non-crystalline In-Ga oxide of metal composition In:Ga = 3:1, O atom (bonded to 3 In and 1 Ga at 2.00 to 2.26 Å), defect-free, quenched sample 5 by LAK on r2SCAN geometries (remark: such values missed their lab check; a learned potential made the glass) → quadrupole coupling C_Q of ¹⁷O -1.02 MHz
the gas-phase ligand exchange Ru(CH2CHCH2)2(cod) + Si2H6 → RuH(CH2CHCH2)(cod) + CH2CHCH2SiH2SiH3, cod: 1,5-cyclooctadiene by transition-state theory with Eckart tunneling on r2SCAN-D4//ωB97X-D3(BJ) (remark: not checked against measurements) → log10 of the rate constant in cm³ molecule⁻¹ s⁻¹ (100 °C, high-pressure limit) -30.8, log10 of the rate constant in cm³ molecule⁻¹ s⁻¹ (200 °C, high-pressure limit) -27.4, log10 of the rate constant in cm³ molecule⁻¹ s⁻¹ (300 °C, high-pressure limit) -25.1, log10 of the rate constant in cm³ molecule⁻¹ s⁻¹ (400 °C, high-pressure limit) -23.5
the reaction N2* → 2 N* on Al-terminated Ni2Al3(10-11) by harmonic transition-state theory on RPBE//rev-vdW-DF2 → log10 of the forward rate constant in s⁻¹ (200 °C) 1.8, log10 of the forward rate constant in s⁻¹ (300 °C) 3.8, log10 of the forward rate constant in s⁻¹ (400 °C) 5.2, log10 of the backward rate constant in s⁻¹ (300 °C, per site at unit coverages) -22.1, log10 of the reaction probability per collision from the gas (300 °C) -9.7
non-crystalline In-Ga oxide of metal composition In:Ga = 1:5, O atom (neighbours Ga at 1.88 Å (which has 4 O), Ga at 1.89 Å (5 O), Ga at 1.91 Å (5 O)), defect-free, quenched sample 5, 1 eV broadening, energy scale calibrated to ZnO's measured peak by LAK with a full core hole on r2SCAN geometries (remark: such values missed their lab check; a learned potential made the glass) → onset of the O K-edge absorption (where the cross-section reaches 0.25 Mb) 532.93 eV, centroid of the O K-edge absorption (over 528 to 548 eV) 538.97 eV, peak energy of the O K-edge absorption (the only peak) 534.6 eV
SiO2 film on Si3N4, Si atom (bonded to 3 N at 1.70 to 1.74 Å and 1 Br at 2.20 Å; bonded to the added Br; 2.0 Å into the amorphous Si3N4 from the interface) at a Si dangling bond (backed by three N) with added Br (charge 0; 2.6 Å into the amorphous Si3N4 from the interface) in a stack by HSE06 ΔSCF (remark: atoms' shifts narrowly missed their lab check; one small model of the interface; the frozen core made Si's shifts 12% too large in test molecules) → core-level Si 2p binding-energy shift (relative to the mean line inside the amorphous Si3N4 without the defect) 0.47 eV
Pmc21 MgZnO2 doped with 1.3×10^21 cm^-3 W on Zn sites (6.25% substitution), ordered alloy, periodic array of neutral dopants, at the undoped r2SCAN lattice, site symmetry 1, no spin-orbit coupling by DFT-r2SCAN (remark: not checked against measurements; another form is close in energy, and other methods may prefer it) → magnetic moment per dopant 2 μB, magnetic moment on W 1.39 μB, magnetic moment on W's neighbors 0.13 μB
hexagonal La2O3, Zr_La-Hf_La associate, charge +2, on the O site with 4 La at 2.37 to 2.45 Å, atom: O with 1 Hf at 2.16 Å, 1 Zr at 2.16 Å and 2 La at 2.53 Å, 2.2 Å from the defect by PBEsol ΔSCF on r2SCAN geometries (remark: such values missed their lab check) → core-level O 1s binding-energy shift (relative to the same site in the perfect crystal) 0.59 eV, core-level O 1s binding-energy shift (relative to the mean over O's sites in the perfect crystal) 0.71 eV
Si–N bond rupture upon H3PO4 attack on the silicon nitride model compound SiF3-NHSiH3 in aqueous media, 6 further explicit waters, etchant at 1 mol/L, associative path by B3LYP-D4/C-PCM (remark: this method missed its lab check; ωB97M-V's Si-N barriers are far below those from measured etch rates) → Gibbs energy rise at 25 °C (between the two points that set ωB97M-V's barrier) 39.4 kJ/mol
otherwise hydrogen-covered silicon (110) face, band of the Si-H stretch of SiH bonded to three Si (mixed with the As-H stretch of AsH2 bonded to Si; 3 modes per cell) at the reacting site after the step AsH3(g) → AsH2* + H* (at two bonded surface atoms (bare Si and bare Si)), 1.3 nm² cell by r2SCAN+rVV10 (remark: the product may have lower forms) → mean length of the stretching bonds 1.493 Å, Cartesian force constant between the bond's two atoms (along the bond) 15.9 eV/Å²
GaN, F_i-Li_Ga associate, net spin 1 μB at charge -2 and 0 μB at charge -3 by HISS (remark: the pair isn't bound at some charges; such values missed their lab check) → relaxation energy (charge -2, from the geometry of charge -3) 1.08 eV, Huang Rhys factor (charge -2, from the geometry of charge -3) 29, effective phonon energy (charge -2, along the -2/-3 configuration coordinate) 35 meV, relaxation energy (charge -3, from the geometry of charge -2) 1.10 eV, Huang Rhys factor (charge -3, from the geometry of charge -2) 27, effective phonon energy (charge -3, along the -2/-3 configuration coordinate) 38 meV
Al(CH3)3 adsorbed on Ru(10-15) with an Al precoverage of 5.9 nm⁻², 1.35 nm² cell by rev-vdW-DF2 (remark: this method missed its lab check on clean surfaces; an adsorbed state may be short-lived; it may split as it lands) → adsorption energy (negative if bound) -1.91 eV
NiSi in Pnma, random distribution of Mg on the Si sublattice, 12.0 per 100 lattice sites, or 24% of the Si sites, atoms at rest, averaged over directions by r2SCAN + Kubo-Greenwood on PBEsol geometries (remark: a cell changed shape, which a film might not allow) → residual resistivity 110 μΩ cm, residual resistivity per defect concentration 9.2 μΩ cm per % of sites
hydroxylated α-cristobalite SiO2(101) (single silanols, 4.9 OH/nm²), band of the antisymmetric N-H stretch of weakly hydrogen-bonded NH2 bonded to N (one mode per cell) at the reacting site after the step O-MoCl4* + N2H4 → O-MoCl3(NHNH2)* + HCl (earlier: MoCl5 binds at O-H and loses Cl as HCl), 1.6 nm² cell by rev-vdW-DF2 (remark: not checked against measurements; the product may have lower forms) → infrared intensity (per cell, field normal to the surface) 1.0 km/mol
monoclinic HfO2 in P2_1/c, S_O-In_Hf associate, charge 0, spin 1/2, on the O site with 3 Hf at a mean 2.08 Å, about C1 symmetry, nucleus: In with 5 O at 2.07 to 2.38 Å and 1 S at 2.36 Å, part of the defect, 2.36 Å from the atom with the most spin by PBEsol on HSE06 geometries (remark: this charge is never the stable one; the isotropic part lacks core polarization) → isotropic ¹¹⁵In hyperfine coupling a 92.6 MHz, axial ¹¹⁵In hyperfine coupling b (A∥ = a + 2b) 9.32 MHz
hydroxylated anatase TiO2(001) with 4.7 terminal OH/nm², reaction O-H* + Sn(NMe2)4 → O-Sn(NMe2)3* + HNMe2 (first ligand exchange), 1.28 nm² cell by ωB97M-V//r2SCAN+rVV10 (remark: not checked against measurements; other bonds change too) → reaction energy (from the separated reactants to the separated products) -1.68 eV, reaction energy (from the separated reactants to the adsorbed products, before desorption) -2.16 eV, desorption energy of the gaseous product 0.47 eV
GaSb in F-43m, in uniaxial strain normal to (100), lateral lattice held by DFT-r2SCAN → distance between the Ga-Sb neighbours that the load stretches most (at 15% tensile strain) 2.796 Å, distance between the Ga-Sb neighbours that the load stretches most (at 18% tensile strain) 2.825 Å, distance between the Ga-Sb neighbours that the load stretches most (at 21% tensile strain) 2.855 Å, distance between the Ga-Sb neighbours that the load stretches most (at 24% tensile strain) 2.885 Å, distance between the Ga-Sb neighbours that the load stretches most (at 27% tensile strain) 2.915 Å, distance between the Ga-Sb neighbours that the load stretches most (at 30% tensile strain) 2.946 Å